Calculated properties

Formula  Space group  Case  Method  Result
AgHfMg₄  P4/mmm, #123  -  DFT-HSE06  density of states within about 0.2 eV of the Fermi level 0.485 states/eV per atom
TaNbCu3Al3  P4mm  +1.5% biaxial strain in the (001) plane  r2SCAN+D3(BJ)-ATM  density of states within about 0.2 eV of the Fermi level 0.500 states/eV per atom; energy relative to the unstrained cell 4.183 meV/atom; mean in-plane stress, positive in tension 3.071 GPa
Al₅Rh₂Ru₃  P2/m, #10  -  DFT-HSE06  density of states within about 0.2 eV of the Fermi level 0.258 states/eV per atom
SrBa  Pm3̄m, #221  -  BLYP  density of states within about 0.2 eV of the Fermi level 0.990 states/eV per atom; mean Fermi velocity 3.516 10⁵ m/s; Drude plasma energy (mean over directions) 2.578 eV; resistivity times mean free path, ρλ (mean over directions) 33.84 10⁻¹⁶ Ω m²
Ta5Nb2  R-3m  -  WC  density of states within about 0.2 eV of the Fermi level 1.393 states/eV per atom
PtScY  P4/nmm, #129  -  DFT-PBEsol  density of states within about 0.2 eV of the Fermi level 1.629 states/eV per atom; Drude plasma energy (mean over directions) 3.208 eV; Drude plasma energy (in the basal plane) 3.098 eV; Drude plasma energy (along c) 3.417 eV; resistivity times mean free path, ρλ (mean over directions) 12.20 10⁻¹⁶ Ω m²; resistivity times mean free path, ρλ (in the basal plane) 13.05 10⁻¹⁶ Ω m²
Al₃Ta  Pm3̄m, #221  -  DFT-r2SCAN  density of states within about 0.2 eV of the Fermi level 0.500 states/eV per atom; mean Fermi velocity 6.054 10⁵ m/s; Drude plasma energy (mean over directions) 6.307 eV; resistivity times mean free path, ρλ (mean over directions) 8.778 10⁻¹⁶ Ω m²
Ga₂VTa  Amm2, #38  (001) plane strained biaxially by +1.6%, remaining dimensions unchanged  WC  density of states within about 0.2 eV of the Fermi level 0.374 states/eV per atom; mean Fermi velocity 3.277 10⁵ m/s